{"formula": "PbS (11-20) surface", "sg": "P63/mmc", "case": "12.2 Å film", "xc": "revTPSS", "remark": "doubtful: it includes the strain energy of another functional's geometry", "specific surface energy [J/m^2]": 0.36}
{"formula": "Co2Pt", "sg": "C2/m", "case": "(100) surface, 7.7 Å film", "xc": "HSE06", "near-Fermi-level density of states (DOS, window half-width ≈ 0.2 eV) [states/eV per atom]": 0.295, "DOS spin polarization near E_F [%]": -13.40, "largest local spin magnetic moment μ_spin [μB]": 2.365}